{"formula": "Cs2Mn3Se4", "sg": "Ibam", "case": "Bi substituting for Mn (site 1 of 2), 1 in 12", "xc": "DFT-PBEsol", "remark": "not the ground state; doubtful: it relaxed to a cell whose proportions differ from the given one's by over 8%", "calculated gap between filled and empty levels [eV]": 0.000}
{"formula": "Pb2SnSeTe2", "sg": "P1", "case": "neutral Se vacancy (next to 4 Pb and 2 Sn), 24-atom cell", "xc": "M06-SX", "calculated gap between filled and empty levels [eV]": 0.085}
{"formula": "SrCaAgBi", "sg": "No. 216", "case": "Cu_Ag, 1/8 substitution", "xc": "r²SCAN+rVV10", "calculated gap between filled and empty levels [eV]": 0.084}
{"formula": "SbGaSe2Te", "case": "I_Se (2-fold site) in a sheet, 1/8 substitution", "xc": "DFT-PBEsol", "calculated gap between filled and empty levels [eV]": 0.000}
{"formula": "Cu2ZnSiSSe3", "sg": "No. 1", "case": "neutral V_Se (site 1 of 2), supercell of 40 atoms", "xc": "hybrid DFT (HSE06)", "calculated gap between filled and empty levels [eV]": 1.112}
{"formula": "CsSr2Nb3O10", "sg": "P4/mmm", "case": "neutral Sr vacancy, 32-atom cell", "xc": "CAM-B3LYP", "remark": "doubtful: the run may have ended in a false, metastable or unconverged electronic or spin state", "calculated gap between filled and empty levels [eV]": 0.000}
{"formula": "GaAl5P2As4", "sg": "No. 156", "case": "neutral Al_P (next to 4 Al), supercell of 48 atoms", "xc": "PBEsol+D3", "calculated gap between filled and empty levels [eV]": 0.000}
{"formula": "Sn2Si5", "sg": "No. 12", "case": "neutral V_Si (site 2 of 5), supercell of 42 atoms", "xc": "DFT-PBEsol", "calculated gap between filled and empty levels [eV]": 0.000}
{"formula": "TaTe3", "sg": "No. 11", "xc": "r²SCAN+D3(BJ)-ATM", "calculated gap between filled and empty levels [eV]": 0.000}
{"formula": "W4MoS10", "sg": "No. 160", "case": "P_S (site 5 of 10), 1/30 substitution", "xc": "rVV10", "calculated gap between filled and empty levels [eV]": 0.000}
{"formula": "BaPtTe", "sg": "No. 194", "xc": "GAM", "calculated gap between filled and empty levels [eV]": 0.000}
{"formula": "rutile SnO2", "sg": "No. 136", "case": "Cr_Sn, 1/8 substitution", "xc": "hybrid DFT (HSE06)", "calculated gap between filled and empty levels [eV]": 2.248, "net spin moment of the cell [μB]": 2, "largest spin moment on one atom [μB]": 1.878}
{"formula": "Nb3Al2C", "sg": "No. 213", "case": "Si_C, 1/4 substitution", "xc": "HSEsol", "calculated gap between filled and empty levels [eV]": 0.000}
{"formula": "enargite-type Cu3PSe4", "case": "Hg_Cu (site 1 of 2), dopant: Hg, 16.7%", "xc": "PBEsol+D3", "calculated gap between filled and empty levels [eV]": 0.000}
{"formula": "stannite Cu2CdSnSe4", "case": "Mn_Cu, dopant: Mn, 25%", "xc": "DFT-PBEsol", "remark": "doubtful: the moment doesn't fit the electron count, so bands are partly filled on this k-mesh", "calculated gap between filled and empty levels [eV]": 0.000}
{"formula": "In5AlN5As", "sg": "No. 156", "xc": "HISS", "calculated gap between filled and empty levels [eV]": 0.000}
{"formula": "Cu2HgSiSe4", "sg": "No. 121", "xc": "DFT-PBEsol", "calculated gap between filled and empty levels [eV]": 0.000}
{"formula": "Rh2O3(II)-type Al2O3", "case": "Pd_Al, 1/16 substitution", "xc": "DFT (r2SCAN)", "calculated gap between filled and empty levels [eV]": 1.046}
{"formula": "AgCu2BiF8", "sg": "No. 97", "case": "Cr_Cu, 1/4 substitution", "xc": "hybrid DFT (HSE06)", "calculated gap between filled and empty levels [eV]": 1.831, "net spin moment of the cell [μB]": 7, "largest spin moment on one atom [μB]": 3.268}
{"formula": "Ga3Al3N5P", "sg": "No. 6", "xc": "DFT (r2SCAN)", "calculated gap between filled and empty levels [eV]": 0.088}
{"formula": "In4Se3S", "sg": "No. 156", "case": "Br_Se (site 3 of 3), dopant: Br, 8.33%", "xc": "hybrid DFT (HSE06)", "calculated gap between filled and empty levels [eV]": 0.000}
{"formula": "HfZrTiPd2Ni2As4", "sg": "Pm", "xc": "hybrid DFT (HSE06)", "calculated gap between filled and empty levels [eV]": 0.000}
{"formula": "SrGaP", "sg": "No. 62", "case": "Cl_P, 1/8 substitution", "xc": "hybrid DFT (HSE06)", "calculated gap between filled and empty levels [eV]": 0.000}
{"formula": "HfCrRuAl", "sg": "F-43m", "case": "Mo substituting for Cr, 1 in 8", "xc": "CAM-B3LYP", "remark": "doubtful: the moment doesn't fit the electron count, so bands are partly filled on this k-mesh", "calculated gap between filled and empty levels [eV]": 0.000, "net spin moment of the cell [μB]": 23.25, "largest spin moment on one atom [μB]": 3.439}